Simulation summary

Formula & Symmetry & System & Functional & Remark & log₁₀ D (D in m²/s) at 100 °C & log₁₀ D (D in m²/s) at 400 °C & log₁₀ D (D in m²/s) at 800 °C & Apparent activation energy of the diffusion coefficient at 400 °C [eV] & log10 of the diffusion pre-exponential factor D_0 (m²/s) at 400 °C \\
\hline
TiSi2 & Cmcm & Cl migration by the interstitial mechanism, on the way Cl takes a site of Si and pushes that atom out, in the fastest direction, along [001] & r2SCAN + harmonic transition-state theory & not checked against measurements; one hop wasn't confirmed by a DFT saddle, so a barrier may be higher; most of the impurity would be trapped at vacancies, so a measured diffusivity would be lower; reaching this path from the most stable site may cost more & -18.1 & -12.6 & -10.1 & 0.91 & -5.8 \\
iridium monosilicide & Pnma & interstitial Br diffusion, Br on the Si site with that Si atom displaced, slowest direction, along [001] & PBEsol + harmonic transition-state theory on rescaled r2SCAN geometries and vibrations & not checked against measurements; the lowest interstitial has a host atom off its site, which may take a high barrier to reach; the small cell strains the interstitial, raising its energy; the small cell strains the saddle, raising its energy; most of the impurity would be trapped at vacancies, so a measured diffusivity would be lower & -29.8 & -19.7 & -15.1 & 1.66 & -7.3 \\